Computed values

PBEsol+SOC predicts that MnZn2CoSe4 [P-42m] has an electronic density of states near the Fermi level (within about 0.2 eV) of 0.685 states/eV per atom, a largest atomic spin magnetic moment of 3.996 μ_B and a largest single-atom μ$_{orb}$ (magnitude) of 0.229 μ_B.